formula; system; theory; remark; highest harmonic vibrational frequency of the defect atoms (host fixed) [cm^-1]; q_Bader of that Cl [e]
single Cl-for-O substitution in amorphous-phase InGaZnO4; charge -1, as a chloride ion, with two electrons trapped near it, with Cl bonded to Zn at 2.29 Å, Ga at 2.56 Å, Ga at 2.60 Å, In at 2.84 Å; r2SCAN meta-GGA; "a learned potential made the glass; the ion has left its site, so it's more like an interstitial near a neutral vacancy"; 271; -0.69